DFT results

compound & space group & system & functional & remark & result \\
\hline
In-Ga-Zn oxide (amorphous, 1:3:2 metal atomic ratio) & - & O atom (neighbours Ga at 1.84 Å (which has 4 O), Ga at 1.92 Å (3 O), In at 2.14 Å (5 O); 3.29 Å from the defect) at an O vacancy holding one H (charge -1; as H on metal; the missing O was bonded to 3 Ga; nearest metals Ga at 1.6 Å, Ga at 1.8 Å, Ga at 2.1 Å, Ga at 3.4 Å and Ga at 3.6 Å) & LAK on r2SCAN geometries & such values missed their lab check; a learned potential made the glass; metals trap two of the electrons, and in HSE06 such forms are almost never as stable as charge +1 & electric quadrupole coupling constant C_Q of the O-17 nucleus 3.70 MHz; asymmetry ηQ of the quadrupole coupling tensor 0.49 \\
a-Al₂O₃ on a-In₃GaZn₂O₈ & - & In atom (bonded to 5 O at 2.10 to 2.25 Å; 0.7 Å into the amorphous In3GaZn2O8 from the interface) in a stack & HSE06 & one small model of the interface & ground-state intrinsic atomic orbital (IAO) charge on the indium atom 1.23 e \\
one Ta atom on free-standing monolayer 1H-MoS2 with a vacancy of one Mo and all its six S neighbours & - & - & rev-vdW-DF2 on r2SCAN+rVV10 geometries & the same calculation in r2SCAN+rVV10 missed its lab check; the empty opening is metastable & binding energy at the most stable site, relative to the free atom (positive = bound) 9.87 eV; transition-state energy for penetration relative to the free atom -9.09 eV; energy at the global minimum site vs. adatom on the pristine sheet -6.70 eV; energy of the penetration transition state referenced to the adatom on the pristine sheet -5.92 eV \\
second transition state in the aqueous cleavage of the Si-H bond of Si(OSiH3)2(SiH3)-H (a cluster model of silicon's native oxide) by water & - & 3 further explicit waters, in pure water, associative path; at this point: Si-H breaks and 2 H transfers & B3LYP-D4/C-PCM & - & length of the Si–H bond to the leaving group 1.699 Å; imaginary frequency magnitude 423 cm-1 \\
loss of one F atom from adsorbed MoF₂ to the surface, forming MoF* and F*, on Si-terminated Mo₃Si(110) & - & - & harmonic transition-state theory on r2SCAN+rVV10//rev-vdW-DF2 & the same calculation in rev-vdW-DF2 missed its lab check on barriers & lg(k_fwd/s⁻¹) at 200 °C 11.5; lg(k_fwd/s⁻¹) at 300 °C 11.6; lg(k_fwd/s⁻¹) at 400 °C 11.7; log10 of the backward rate constant in site⁻¹ s⁻¹ at 300 °C and unit coverages 7.1 \\
Nb₃Be₂ & P4/mbm, tetragonal & - & PBEsol + Boltzmann transport & the same calculation in r2SCAN missed its lab check; the mean free path is too short for Boltzmann transport to be reliable & a-axis electron mean free path at 295 K, ρλ/ρph 2.20 nm; electron mean free path in the c direction at 295 K, as the ρλ product over the electron-phonon resistivity 2.61 nm; current-weighted electron MFP along a at 295 K 2.54 nm; current-weighted electron mean free path along the c axis at 295 K 2.93 nm \\
4-layer-thick WSe₂ sheet with the atomic-plane sequence AbA BaB AcA CaC & - & stacking written from the bottom layer up, anion sites capitalized & rev-vdW-DF2 with spin-orbit coupling & not checked against measurements & average electrostatic potential at the atoms of layer 2 relative to those of layer 1 (layers numbered from the bottom) 8.8 mV; average electrostatic potential at the atoms of layer 3 relative to those of layer 2 (layers numbered from the bottom) -51.2 mV; average electrostatic potential at the atoms of layer 4 relative to those of layer 3 (layers numbered from the bottom) -10.7 mV \\
the reaction BN* → B* + N* on Mo(110) & - & - & rev-vdW-DF2 & - & dTS(B-N), breaking bond 2.14 Å; transition-state imaginary-mode wavenumber with immobile slab atoms, sign dropped 308 cm-1; Q_ads^TS (Bader, net) -1.59 e; ZPE difference between transition state and initial state -0.07 eV \\
elemental ruthenium & - & ruthenium vacancy (v_Ru) diffusion, path: a nearest-neighbour hop in the basal plane & RPBE & the same calculation in PBEsol missed its lab check & lowest eigenvalue of the saddle-point elastic dipole tensor relative to the orientation-averaged ground state (positive for lattice expansion) 0.9 eV; middle principal value of the elastic dipole difference between the transition state and the orientational average of the ground state, positive for expansion 6.3 eV; largest eigenvalue of ΔPij = Pij(saddle) − ⟨Pij(ground state)⟩ averaged over orientations (positive for lattice expansion) 9.5 eV \\
hydroxylated (0001) surface of α-quartz SiO₂, initially with 9.7 geminal silanol groups nm⁻², after adsorbing 5.6 HCl nm⁻² & - & removal of one surface atom as SiCl4(g), 1.44 nm² surface cell & rev-vdW-DF2//r2SCAN+rVV10 & not checked against measurements; an upper bound & removal energy of the most easily removed site found, with surface species providing any ligands 3.23 eV \\
amorphous organosilica (SiCOH) with a quarter of its siloxane linkages replaced by Si-CH₂-Si (represented by Si₃₂C₁₆O₄₈H₃₂) & - & reaction Si-O + NH3 → Si-NH2 + H-O of one molecule with one Si-O bond, initial state with the molecule next to one 1.62 Å bond chosen for a low-lying TS, where the attacked Si has 4 O neighbors and the leaving O has 2 Si, at 135° to that bond & r2SCAN+rVV10 & the glass is a bond-switching model & Si···O separation of the attacked centre and the leaving atom 1.66 Å; Si(attacked)–N(molecule) distance 2.05 Å; separation of the migrating hydrogen from the molecule-derived nitrogen 1.02 Å; distance between the leaving-group oxygen and the transferring hydrogen 2.59 Å \\
hydroxylated monoclinic HfO₂(-111) with terminal and bridging OH densities of 2.3 and 2.3 nm⁻² respectively & - & loss peak (mostly the O-H stretch of hydrogen-bonded OH bonded to two Hf) in the infrared difference spectrum (after less before, reacting groups only, field normal to the surface, 20 cm-1 line width) of the step O-H* + Hf(OMe)4 → O-Hf(OMe)3* + MeOH, cell area 1.3 nm² & r2SCAN+rVV10 & such values missed their lab check in r2SCAN+rVV10; the product may have lower forms & ω_harm 3111 cm-1 \\
gas-phase dissociation NMe2Pr → (CH3)2NCH2CH2 + CH3 & - & parent molecule: N,N-dimethylpropylamine & PBE0-D3(BJ)//ωB97X-D3(BJ) & not checked against measurements & bond dissociation energy (BDE) at 0 K 3.67 eV \\
the reaction SiF2CH3* → SiFCH3* + F* on Si-terminated C54-TiSi2(111) & - & - & RPBE//rev-vdW-DF2 & - & forward activation barrier from the adsorbed reactant 0.29 eV \\
amorphous In-Ga oxide (In:Ga = 1:1) & - & Ga atom (with a share of the trapped electrons; neighbours O at 1.86, 1.88, 1.98 and 2.05 Å; nearest metal In at 2.70 Å; 3.07 Å from the defect) at an O vacancy holding one H (charge -1; as H on metal; the missing O was bonded to 4 In; nearest metals In at 2.1 Å, In at 2.3 Å, In at 2.3 Å, In at 2.6 Å and Ga at 3.1 Å) & r2SCAN & such values missed their lab check; a learned potential made the glass; it may ionize in a larger cell; metals trap two of the electrons, and in HSE06 such forms are almost never as stable as charge +1; the sign means little, as η is near 1 & C_Q(⁷¹Ga) -17.5 MHz; asymmetry ηQ of the quadrupole coupling tensor 0.93 \\
low-density non-crystalline InGaZnO₄ (mass density 5.24 g/cm³) & - & O atom (bonded to 1 In and 2 Ga at 1.82 to 2.15 Å), no defects, quench #6 & r2SCAN with semicore states & such values missed their lab check; a learned potential made the glass & electric quadrupole coupling constant C_Q of the O-17 nucleus 5.54 MHz \\
pristine m-ZrO₂(-111) after substitution of S for 10.5 O/nm² & - & 1.33 nm² surface cell & rev-vdW-DF2//r2SCAN+rVV10 & a rebuilt layer, which a real surface needn't reach & vacuum level shift relative to the unmodified surface, referenced to the electrostatic potential deep in the slab 1.11 eV \\
pristine TiO₂-terminated (001) facet of SrTiO₃ in its tetragonal phase & - & etch step *OH + *OH → *O + H2O(g) (H2O forming from OH and a neighbouring OH; once the site has reacted with 2 HF), 1.21 nm² surface cell & rev-vdW-DF2//r2SCAN+rVV10 & not checked against measurements; the initial surface may have a lower form & net reaction energy after product desorption 1.09 eV; reaction energy to the adsorbed products, before desorption 0.68 eV \\
Sn on In's site with added H near the interface of amorphous HfO2 on amorphous In2O3 & - & 0.3 Å into the amorphous In2O3 from interface 1 & r2SCAN & one site in one model; its depth differs with its charge; not checked against measurements & H binding energy with EF at the valence band edge of a-In₂O₃ (free-atom reference, positive = bound) 4.54 eV; energy gain on capture of a free H atom (positive if bound), Fermi level at the centre of the a-In₂O₃ gap 3.98 eV; binding energy of H relative to a free H atom (positive if bound), Fermi level at the CBM of amorphous In₂O₃ 3.42 eV \\
gaseous W(NH3)⁺ & - & sextet, cation of: amminetungsten & ωB97X-D3(BJ) & - & Hirshfeld charge on W 0.57 e; Hirshfeld charge on the NH3 ligand 0.43 e; Hirshfeld atomic spin population of tungsten 4.87; Hirshfeld spin population ρs(NH₃) 0.13 \\
H/Ge(100)-(2×1) at one H per dimer atom & - & reaction Ge-H* + SiH3Cl → Ge-Cl* + SiH4, supercell area 1.28 nm², p_gas = 10 Pa & transition-state theory on HSE06-D3(BJ)//r2SCAN+rVV10 & r2SCAN+rVV10 missed its lab check on sticking probabilities; a lower path may exist & log10 of the net rate per site in s⁻¹ at 150 °C, ignoring competing reactions -13.6; log10 of the net rate per site in s⁻¹ at 250 °C, ignoring competing reactions -10.7; log10 of the net rate per site in s⁻¹ at 350 °C, ignoring competing reactions -8.7; log10 of the net rate per site in s⁻¹ at 450 °C, ignoring competing reactions -7.2 \\
amorphous carbon-doped silicon oxide (SiCOH) with a methyl/Si molar ratio of two thirds (represented by Si₂₇C₁₈O₄₅H₅₄) & - & reaction Si-O + H2O → Si-OH + H-O of one molecule with one Si-O bond, for a single site chosen for its low-energy product, bond length 1.64 Å, the Si under attack bound to 3 O and 1 C and the departing O to 2 Si at 140° to that bond & r2SCAN+rVV10 & the glass is a bond-switching model & ΔZPE of the pre-reaction complex (vs. free molecule + bare glass) 0.07 eV; ΔZPE‡ relative to the separated gas molecule and glass host -0.01 eV; ZPE-corrected minus uncorrected reaction energy (both measured from the free gas and the empty glass) 0.10 eV \\
antipolar o-Hf₀.₅Zr₀.₅O₂ (Pbca) with 6.25% of cation sites occupied by Ga and 6.25% by Ta & - & cell and ions relaxed to zero stress, single Hf₁₄Zr₁₄Ga₂Ta₂O₆₄ SQS cell & PBEsol & not checked against measurements & energy relative to the polar orthorhombic Pca2_1 phase 0.7 meV per formula unit \\
gas-phase oxidative addition Mo(CH2CHCH2)Cp(CO) + Si2H6 → Mo(CH2CHCH2)(SiH3)2Cp(CO) & - & - & PBE0-D3(BJ)//ωB97X-D3(BJ) & the same calculation in ωB97M-V missed its lab check on activation energies; part of the path wasn't followed, so the barrier may be higher & relative enthalpy ΔH of the singlet TS in step 1 of 2 at 298 K (separated reactants as zero) -11.6 kJ mol⁻¹ \\
the gas-phase dissociation LaCl2(SMe) → LaCl2 + SMe & - & - & B2GP-PLYP-D3(BJ)//ωB97X-D3(BJ) & not checked against measurements & bond dissociation energy (BDE) at 0 K 3.72 eV \\
pair of neutral P and Tc atoms in vacuum & - & lowest state identified, negative values mean the technetium end is negative & scalar-relativistic r2SCAN & - & net electric dipole at a pair distance of 1.8 Å 1.62 D; net electric dipole at a pair distance of 2 Å 2.80 D \\
gas-phase dissociative ionization e⁻ + Mo(NtBu)2Me → Mo(NtBu)2⁺ + CH3 + 2 e⁻ & - & - & B2GP-PLYP-D3(BJ)//ωB97X-D3(BJ) & not checked against measurements; spin-contaminated & reaction threshold energy from thermochemistry at 0 K 9.51 eV \\
180° ferroelectric domain wall lying in the (10-10) plane of wurtzite BeO & - & zigzag IDB*, -4% biaxial strain in the c-plane & PBEsol & not checked against measurements & EDW 266.1 mJ/m²; energy barrier for domain-wall motion by one step, per unit area 656.5 mJ/m²; polarization change across the domain wall 275.1 μC/cm² \\
Al(CH₃CH(CH₂)CH₃)F₂* → Al(CH₃CH(CH₂)CH₃)F* + F* on the Al-terminated γ-TiAl(110) surface & - & - & harmonic transition-state theory on r2SCAN+rVV10//rev-vdW-DF2 & the same calculation in rev-vdW-DF2 missed its lab check on barriers; the slab's lower magnetic state isn't used & lg(k_fwd/s⁻¹) at 200 °C 5.5; lg(k_fwd/s⁻¹) at 300 °C 6.8; lg(k_fwd/s⁻¹) at 400 °C 7.8; log10 of the backward rate constant in site⁻¹ s⁻¹ at 300 °C and unit coverages 10.7; log₁₀ of the surface reaction probability per collision from the gas phase at 300 °C 0.0 \\
wurtzite ZnS with 25% Cd on the cation sublattice & - & cell and ions relaxed to zero stress, single Zn₃₆Cd₁₂S₄₈ SQS cell & r2SCAN & not checked against measurements & basal-plane static dielectric constant at fixed strain 8.51; static dielectric constant along c at fixed strain 9.05; in-plane optical dielectric constant (perpendicular to c) 5.38; out-of-plane optical dielectric constant (parallel to c) 5.48 \\
gas-phase dissociative ionization e⁻ + SbCl2(SMe) → SbCl2⁺ + SMe + 2 e⁻ & - & - & CCSD(T)//ωB97X-D3(BJ) & not checked against measurements & reaction threshold energy from thermochemistry at 0 K 10.81 eV \\
2H-moly disulfide & P6₃/mmc, hexagonal & (O_S–v_S) defect complex, 2H polytype, at the measured lattice, charge 0, atom: O with 3 Mo at 2.04 Å, part of the defect & PBEsol ΔSCF on r2SCAN geometries & such values missed their lab check & O 1s binding energy minus that of oxygen substituting for sulfur in charge state 0 0.05 eV \\